Simulation summary

Nb5Ru6Pt (space group Immm), (001) surface, 6.3 Å film | DFT-HSE06 | density of states within about 0.2 eV of the Fermi energy: 0.629 states/eV per atom
Cs₂LuAgF₆ (space group Fm-3m), (110) surface, film thickness 9.7 Å | DFT-PBEsol | specific surface energy: 0.3 J/m²
Pt₂PdNi₆ (space group P4₂/mnm) | DFT-r2SCAN | computed band gap: 0.0 eV
Ta₂MoS₅Se (space group Cm) | rVV10 | density of states within about 0.4 eV of the Fermi energy: 0.608 states/eV per atom | arithmetic mean of the Voigt and Reuss shear moduli: 30.44 GPa | polycrystalline Young's modulus (Hill): 76.68 GPa | Poisson's ratio (Voigt–Reuss–Hill average): 0.260